According to r2SCAN, an O atom (bonded to 3 In and 1 Ga; 2.70 Å from the defect) at an O vacancy (charge +2; the missing O was bonded to 3 In; nearest metals In at 2.2 Å, In at 2.3 Å, In at 2.6 Å, Ga at 3.3 Å and Zn at 3.7 Å) in a-InGaZnO₄ (low density, 4.75 g/cc) (remark: not checked against measurements; a learned potential made the glass; includes a lasting rearrangement of the glass; without the cell's charged background, about 0.2 eV higher per unit of positive charge; with the core hole its sign may differ) has an O 1s BE shift (initial state only) vs. mean O BE of the defect-free film of 0.23 eV and an O 1s BE shift (initial state only, same atom, defective minus pristine) of 0.47 eV. At the optB88-vdW//rev-vdW-DF2 level, the reaction cyclo[C(CH2CH3)CH2CH2CHCH]* → EtCpH* + H* on Mo(110) (EtCpH: 1-ethylcyclopentadiene) (remark: the same calculation in rev-vdW-DF2 missed its lab check) shows an ETS − EIS, with the adsorbed reactant as initial state of 0.23 eV. According to r2SCAN+rVV10, a ferroelectric Pca2_1 ZrO₂(001) film sandwiched between Zr(0001) electrodes under short-circuit conditions (single-domain film of 8 cation planes, atomically sharp contacts to hcp zirconium strained to match it, polarization with respect to the cubic fluorite phase) (remark: not checked against measurements; the electrode is strained by up to 6.2%; an electrode reconstructed) has an internal electric field along the film normal (positive along the polarization) of 1.0 MV/cm. At the HSE06 level, substitutional niobium on the zirconium site in m-zirconia (ground-state structure at each charge state q) (remark: the supercell may bias an open shell's anisotropy; not checked against measurements) shows a strain derivative of the defect formation energy, dE_f/dε, for biaxial tension in the (001) plane, q = -1, EF at the VBM of -55 meV/% and a strain coefficient of the formation energy for uniaxial stress along [100], tension positive, charge state q = -1, EF = VBM of -47 meV/%.